formula & space group & system & method & largest lasting moment of a d shell in the paramagnet [μB] & largest instantaneous moment of a d shell [μB] \\
\hline
Ta$_{4}$NbW$_{11}$ & P$\bar{4}$m2, #115 & neutral tungsten vacancy ($\mathrm{V_{W}}$) (site 1 of 7), 32-atom cell & PBEsol+DMFT & 0.000 & 1.710 \\